Calculated properties

amorphous oxide with a metal composition of In:Ga:Zn = 2:2:1, In atom (bonded to 5 O; to 6 O without the defect; 3.27 Å from the defect) at interstitial H (charge +1; as a hydroxyl; nearest metals In at 2.7 Å, Zn at 2.9 Å, In at 3.0 Å, Zn at 3.0 Å and In at 3.0 Å) / HSE06 on r²SCAN geometries (remark: such values missed their lab check, which had only other elements; a learned potential made the glass; includes a lasting rearrangement of the glass) / ¹¹⁵In C_Q 127 MHz
gas-phase addition Mo((CH3)3CN)2Cl2 + CH3OH → Mo((CH3)3CNH)((CH3)3CN)(CH3O)Cl2 / ωB97M-V//ωB97X-D3(BJ) (remark: not checked against measurements) / ΔHr(T = 298 K) -53.2 kJ mol⁻¹ / reaction Gibbs free energy (T = 100 °C, p = 1 bar) 11.0 kJ mol⁻¹ / reaction Gibbs free energy (T = 200 °C, p = 1 bar) 28.4 kJ mol⁻¹ / reaction Gibbs free energy (T = 300 °C, p = 1 bar) 45.5 kJ mol⁻¹ / reaction Gibbs free energy (T = 400 °C, p = 1 bar) 62.5 kJ mol⁻¹
(-111)-oriented monoclinic ZrO2 after surface hydroxylation (4.5 × 10¹⁴ OH/cm² in bridging sites), Hf atom (in C6H16HfN2; bonded to 2 N, and to 4 O of the surface) of the adsorbed product of the step O-H* + O-Hf(NEtMe)3* → (O)2Hf(NEtMe)2* + HNEtMe (earlier: Hf(NEtMe)4 binds at O-H and loses NEtMe as HNEtMe), coverage 0.75 per nm² / HSE06 ΔSCF on r²SCAN+rVV10 geometries (remark: not checked against measurements; the product may have lower forms; less sure for a transition metal in a compound) / chemical shift of the Hf 4f7/2 binding energy relative to hafnium bonded to 4 nitrogen atoms in gaseous tetrakis(ethylmethylamido)hafnium -0.25 eV
Ge on Si's site near the interface of SiO2 on Si0.75Ge0.25(110) strained to Si, 5.0 Å into the amorphous SiO2 from interface 1, at a site bonded to 4 O / HSE06 (remark: one site in one model; shallow levels aren't counted) / charge state with the lowest formation energy at every Fermi level in the Si0.75Ge0.25 gap 0.00 e
bare Al(111) surface, F atom (bonded to C; one of 6 alike) of intact adsorbed hexafluoroacetylacetone (enol), coverage 0.91 per nm² / r²SCAN+rVV10 / bonded F–C distance 1.34 Å / perpendicular height above the outermost heavy atom of the adsorbate-free substrate 4.8 Å
CH3F(ads) on Ir(100) / rev-vdW-DF2 / adsorption-induced change in zero-point energy 0.02 eV / q_ads (Bader) -0.01 e / ΔΦ_ads at an area of 1.19 nm² per adsorbate -0.47 eV / harmonic ν_max of the adsorbate 3049 cm-1
ligand substitution in aqueous medium ([Ru(OH)4(H2O)2] + C2H5NO2 ⇄ [Ru(C2H4NO2)(OH)3(H2O)] + 2 H2O), ligand, in any protonation state: glycinate / r²SCAN-D4/SMD//B3LYP-D4 with no outer waters (remark: not checked against measurements, and ωB97M-V/SMD's mean absolute error on binding constants is 9.3 log units) / log K at 25 °C 11.3
Pt(C2H7NO)2²⁺ (aq), square planar, singlet, ligand bound by 2 alcohol OH and 2 amine N, protonated at coordinated alcohol O ×2; ligand, in any protonation state: ethanolamine / ωB97M-V/SMD//B3LYP-D4 with no outer waters / Pt charge in Knizia's intrinsic atomic orbital scheme 0.81 e / mean intrinsic atomic orbital charge per ethanolamine ligand 0.60 e / intrinsic atomic orbital (IAO) charge of the most positive hydrogen 0.448 e
α-cristobalite SiO2(101) surface with 4.9 single silanol groups per nm², O atom (in C4H12NO3Si; bonded to O and C) of the adsorbed product of the step O-SiMe2(NMe2)* + O3 → O-SiMe(NMe2)(OOOMe)* (earlier: SiMe2(NMe2)2 binds at O-H and loses NMe2 as HNMe2), coverage 0.61 per nm² / r²SCAN ΔSCF on r²SCAN+rVV10 geometries (remark: not checked against measurements; the product may have lower forms) / O 1s initial-state shift vs O bound to O in gaseous O3 -0.89 eV
TiI4(a) → TiI3(a) + I(a) on Al-terminated Al3Ti(110) predosed to a coverage of 17.1 H atoms/nm², 1.4 nm² cell / harmonic transition-state theory on optB88-vdW//rev-vdW-DF2 (remark: the same calculation in rev-vdW-DF2 missed its lab check on clean surfaces' barriers; the surface itself rearranges; the layer rearranges into a higher form than its reference, and a lower one may exist; an adsorbed state may be short-lived; it may split as it lands; the search may have missed a lower arrangement of the layer; may be too fast, as any rise to the separated fragments isn't counted) / decadic logarithm of the forward rate coefficient in s⁻¹ at 200 °C 10.9 / decadic logarithm of the forward rate coefficient in s⁻¹ at 300 °C 11.2 / decadic logarithm of the forward rate coefficient in s⁻¹ at 400 °C 11.4
ML NbOI2 (NbOI2 structure), at +4% strain along the metal-oxygen chain axis with the other axis held, uniform polarization reversal at fixed lattice / r2SCAN (remark: not checked against measurements) / polarisation switching barrier 218.87 meV per 8-atom cell
the aqueous reaction H2O + Ga(OH)2(NHGaCl2(H2O))(H2O) → Ga(OH)2(NH2)(H2O) + GaCl2(OH)(H2O), undissociated molecules at 1 mol/L in pure water, no explicit solvent / DLPNO-CCSD(T)/CBS//B3LYP-D4 plus ωB97M-V/SMD solvation (remark: checked against only a few measurements) / change in Gibbs energy on reaction at 25 °C -3.7 kJ mol⁻¹
rhombohedral LaAlO3 in R-3c, N on O's site, net spin 1 μB at charge +4 and 0 μB at charge +3 / DD-r²SCAN (remark: it has rearranged away from the named sites; such values missed their lab check) / vertical optical emission energy, conduction band to defect, charge +4 before capture 3.65 eV / vertical valence-band-to-defect transition energy, initial charge +4 2.60 eV
thermal MoF5–SiH3N(CH3)2 ALD cycle for MoSi2 on the Mo/Si-terminated (110) face of tetragonal MoSi2, doses: 10 Pa for 2 s then 100 Pa for 10 s, with 5 s purges / a mean-field microkinetic model on rev-vdW-DF2 (worse than guessing on published processes) (remark: this model missed its lab check; growth from the precursor alone may be false; some by-products' volatility is assumed; saturation is unsure, as dense layers rebuild the surface; no growth of MoSi2, with solid C favoured; that may be false, as this functional puts deposition too far uphill; the outcome rests on a by-product's vapour pressure, which is very unsure) / net areal density of Mo atoms added per cycle at 100 °C 0.023 atoms/nm² / net areal density of Si atoms added per cycle at 100 °C 0.046 atoms/nm²
adsorbate-free β-phase Ga2O3(010), ordered monolayer of the carboxylic acid C19H38O2 (R-COOH → RCOO* + H*, R = octadecyl, H* on a surface anion), 4.37 molecules per nm², 3 per cell / rev-vdW-DF2 (remark: not checked against measurements; the uncoated surface has a lower, rebuilt form) / energy of reaction per attached molecule starting from the unfunctionalised substrate and the gas (negative if downhill) -3.79 eV / reaction energy per unit area relative to the uncoated surface and gas-phase molecules (negative = favorable) -16.5 eV/nm²
FeCl2 bulk in C2/m, etch reaction FeCl2(s) + pyridine(g) → FeCl2(py)(g) (py = pyridine) / RPBE//r²SCAN+rVV10 (remark: only r2SCAN+rVV10 has a lab check's verdict) / ΔE_overall per atom removed -0.30 eV